The (11-20) surface of Zn2InSb2 (P-3m1) (8.6 Å film) was studied in HSEsol+SOC (remark: doubtful: it includes the strain energy of another functional's geometry), where its surface energy equals 0.50 J/m2.
Within MACE-MPA-0 (machine-learned potential), the (100) surface of Hf2MoSi2 (P4/mbm, #127) (film 13.2 angstroms in thickness) is found to have a surface energy of 2.55 J/m2.
Within r²SCAN, the (010) surface of CN (Pnnm) (13.2 Å film) is found to have a surface energy of 2.26 J/m2.
The (100) surface of SrInN (P4/nmm, #129) (film 9.6 angstroms in thickness) was studied in PET-MAD-S 1.6 (machine-learned potential), where its surface energy equals 0.92 J/m2.
The (010) surface of YbF3 (Pnma) (16.9 Å film) was studied in PBEsol, where its surface energy equals 0.46 J/m2.
Within PBEsol, the (0001) surface of Ti4Mo3 (R-3m, #166) (film 12.8 angstroms in thickness) is found to have a surface energy of 2.85 J/m2.
The (100) surface of LaRhNP (P4/nmm, #129) (film 7.8 angstroms in thickness) was studied in r²SCAN, where its surface energy equals 1.47 J/m2.
The (100) surface of In2Ga3P5 (I-4m2, #119) (film 7.9 angstroms in thickness) was studied in HSEsol+SOC (remark: doubtful: it includes the strain energy of another functional's geometry), where its surface energy equals 0.83 J/m2.
The (010) surface of LaYPd2In4 (Amm2, #38) (film 6.8 angstroms in thickness) was studied in PBEsol, where its surface energy equals 1.19 J/m2.
The (001) surface of In2VO5 (Cmcm, #63) (film 15.4 angstroms in thickness) was studied in HSE06 (remark: doubtful: it includes the strain energy of another functional's geometry), where its surface energy equals 0.63 J/m2.
Within HSE06, the (001) surface of Na2HgF4 (C2/m) (10.2 Å film) is found to have a surface energy of 0.25 J/m2.
Within rMS-RPBEl, the (100) surface of HfNbSn (I4/mmm) (4.0 Å film) (remark: doubtful: it includes the strain energy of another functional's geometry) is found to have a surface energy of 1.91 J/m2.
Within PET-OMAD-S (machine-learned potential), the (010) surface of Pt5PdGe2Si (Amm2, #38) (film 5.7 angstroms in thickness) is found to have a surface energy of 1.48 J/m2.
Within PET-MAD-S 1.6 (machine-learned potential), the (100) surface of FrLiPo (P4/nmm, #129) (film 15.4 angstroms in thickness) is found to have a surface energy of 0.28 J/m2.
The (10-10) surface of Zr8NO2 (P-3m1, #164) (film 11.7 angstroms in thickness) was studied in r²SCAN+D3(BJ), where its surface energy equals 1.86 J/m2.
Within PBEsol, the (0001) surface of YLuO3 (R-3, #148) (film 5.0 angstroms in thickness) is found to have a surface energy of 1.44 J/m2.
Within HSE06, the (110) surface of Mg2FeGa3 (Cmcm, #63) (film 9.0 angstroms in thickness) (remark: doubtful: it includes the strain energy of another functional's geometry) is found to have a surface energy of 0.72 J/m2.
Within PBEsol+D3(BJ), the (100) surface of K2NiF4-type Ca2SiO4 (film 3.6 angstroms in thickness) (remark: doubtful: it includes the strain energy of another functional's geometry) is found to have a surface energy of 1.44 J/m2.
The (010) surface of Cs2NaVO4 (P21/m, #11) (film 12.3 angstroms in thickness) was studied in PET-OMAD-S (machine-learned potential), where its surface energy equals 0.31 J/m2.
Within GAM, the (010) surface of CoPt3Ni2 (Cmmm, #65) (film 17.0 angstroms in thickness) (remark: doubtful: it includes the strain energy of another functional's geometry) is found to have a surface energy of 1.96 J/m2.
The (0001) surface of CrSi2-type NbGe2 (film 13.5 angstroms in thickness) was studied in r²SCAN+SOC (remark: doubtful: it includes the strain energy of another functional's geometry), where its surface energy equals 1.87 J/m2.
Within PBEsol, the (001) surface of HfZr5In6 (Immm, #71) (film 19.8 angstroms in thickness) is found to have a surface energy of 1.38 J/m2.
Within PBEsol, the (100) surface of HfIr2In (I4/mmm) (6.4 Å film) is found to have a surface energy of 2.21 J/m2.
The (0001) surface of Pd (R-3m) (6.8 Å film) was studied in rVV10 (remark: doubtful: it includes the strain energy of another functional's geometry), where its surface energy equals 1.54 J/m2. As measured, Pd (fcc, Fm-3m) has a mean surface energy of 2.1 J/m².